| Compound | Symmetry | System | Theory | Remark | Result |
|---|---|---|---|---|---|
| ZrO2(-111) (monoclinic), fluorinated, 18.0 F per nm² | - | etch step *ZrF4 + HCl(g) → *ZrF4-Cl + H (on 1 O), where Cl is shared with Zr (HCl splitting its H-Cl bond), one Zr whose initial neighbour distances are O 1.97, O 1.99, O 2.24, F 2.02, F 2.07, F 2.16, F 2.36 Å, in a 1.33 nm² cell | RPBE//r2SCAN+rVV10 | not checked against measurements; the product is barely a minimum; the surface is metastable, as it has a lower form | reaction energy (from the separated reactants to the product) 2.26 eV |
| reaction 1/2 [Cu(Me-amd)]2(g) + 1/4 O2(g) → Cu(s) + 2/3 HMe-amd(g) + 1/3 CH3NC(CH3)NCO(g) + 1/6 H2O(g) | - | HMe-amd: N,N'-dimethylacetamidine, Me-amd: N,N'-dimethylacetamidinate | r2SCAN+rVV10//rev-vdW-DF2 | this method missed its lab check, putting depositions too far uphill | electronic reaction energy -1.35 eV; reaction free energy with each gas at 1 bar (200 °C) -1.77 eV; reaction free energy with each gas at 1 bar (300 °C) -1.86 eV; reaction free energy with each gas at 1 bar (400 °C) -1.94 eV |
| bare (110)-oriented Mo | - | band of the up-and-down vibration of H bonded to three Mo (mixed with the in-plane vibration of H bonded to three Mo; one mode per cell) at the reacting site before the step OMe* + H* → MeOH (earlier: MeOH dissociates at a bond to H), lateral cell size 1.1 nm² | DFT (PBEsol) | such values missed their lab check in r2SCAN+rVV10 | harmonic wavenumber 1138 cm-1 |
| amorphous oxide with a metal composition of In:Ga:Zn = 1:3:2 | - | Ga atom (with a share of the trapped electrons; neighbours O at 1.88, 1.90 and 2.03 Å; nearest metal Zn at 2.47 Å; 1.57 Å from the defect) at an O vacancy with one H 3.9 Å away (charge -1; as H on metal; the missing O was bonded to 1 Ga and 3 Zn; the metals nearest to the vacant site are Ga at 1.6 Å, Zn at 1.6 Å, Ga at 2.0 Å, Ga at 3.2 Å and Ga at 3.3 Å) | HSE06 on r2SCAN geometries | such values missed their lab check; a learned potential made the glass; it may ionize in a larger cell; metals trap two of the electrons, and in HSE06 such forms are almost never as stable as charge +1; the sign means little, as η is near 1 | quadrupole coupling C_Q of ⁷¹Ga -22.9 MHz; field-gradient asymmetry η 0.87 |
| RhAl | Pm-3m | Ti migration by the vacancy mechanism, on Al's site, paired with a vacancy of Al, rich limits set by the pure elements or spontaneous vacancies, ignoring other compounds | PBEsol on r2SCAN geometries | the same calculation in r2SCAN missed its lab check; diffusion in real samples may be far faster | activation energy of diffusion with equilibrium vacancies (Rh-rich) 2.73 eV; activation energy of diffusion with equilibrium vacancies (Al-rich) 4.67 eV |
| chlorine-assisted abstraction N2H4* + Cl* → NH2NH* + HCl* on Ir(111) precovered with 7.8 Cl per nm² | - | simulation cell of 1.03 nm² in the surface plane | harmonic transition-state theory on optB88-vdW//rev-vdW-DF2 | the same calculation in rev-vdW-DF2 missed its lab check on clean surfaces' barriers; the layer rearranges into a higher form than its reference, and a lower one may exist; the barrier may be too high, as the path starts above the reactants' lowest state; the search may have missed a lower arrangement of the layer | log10 of the forward rate constant in s⁻¹ (200 °C, per site at unit coverages) 3.2; log10 of the forward rate constant in s⁻¹ (300 °C, per site at unit coverages) 5.1; log10 of the forward rate constant in s⁻¹ (400 °C, per site at unit coverages) 6.4 |
| tetragonal (P42/nmc) HfO2 with S on 1.56% of the anion sites | - | stress-free, Hf32O63S cell | HSE06 on r2SCAN+rVV10 geometries | the same calculation in r2SCAN+rVV10 missed its lab check; the tetragonal cell is distorted, and is tetragonal only on average | energy relative to the polar Pca21 phase 66.1 meV per formula unit |
| diniobium nitride | P-31m | solute Na atoms, element-rich limits at μ_i = μ_i(pure element) or where a vacancy formation energy reaches zero, other compounds neglected | RPBE on r2SCAN geometries | not checked against measurements | equilibrium activation energy of diffusion as an interstitial, from its most stable site (Nb-rich) 5.68 eV; equilibrium activation energy of diffusion as an interstitial, from its most stable site (N-rich) 6.90 eV |
| O vacancy capturing one H in amorphous In-Ti-O (In:Ti = 5:1) | - | mean over sites, Fermi level at the conduction band minimum, against ½O2 and ½H2 | HISS | a learned potential made the glass; not checked against measurements; single trapped electrons weren't searched, and may be lower in hybrids | formation energy (charge +1) 3.62 eV |
| amorphous Si2N2O with 1.7 NH2, 3.4 OH and 3.4 NH per nm² | - | etch step (*N)(*O)2Si(NH2) + H2O(g) → (*N)(*O)Si(NH2)(OH) + *OH (H2O breaking the Si-O back bond), at the Si that starts bonded to O at 1.63, O at 1.64, N at 1.71 and N at 1.72 Å, whose 1.63 Å bond breaks, 1.18 nm² cell | r2SCAN+rVV10 | not checked against measurements; one patch of a glass that a learned potential made; one site of one small amorphous model; the surface is metastable, as it has a lower form | adsorption energy before reaction (negative if bound) -0.92 eV; reaction energy (from the separated reactants to the product, at the best site found) -0.26 eV |
| vanadium disilicide | P6222 | boron trapped by the silicon vacancy | r2SCAN+rVV10 on rescaled r2SCAN geometries | not checked against measurements | log10 of the vacancies per host atom needed to trap half of the B (100 °C) -33.5; log10 of the vacancies per host atom needed to trap half of the B (400 °C) -19.2; log10 of the vacancies per host atom needed to trap half of the B (800 °C) -12.6 |
| amorphous Ga-Zn oxide (Ga:Zn = 5:1) | - | Ga atom (bonded to 5 O; 2.53 Å from the defect) at interstitial H (charge +1; as a hydroxyl; nearest metals Ga at 2.4 Å, Ga at 2.5 Å, Ga at 2.9 Å, Ga at 3.0 Å and Ga at 3.0 Å) | LAK on r2SCAN geometries | such values missed their lab check; a learned potential made the glass | quadrupole coupling C_Q of ⁷¹Ga -12.8 MHz |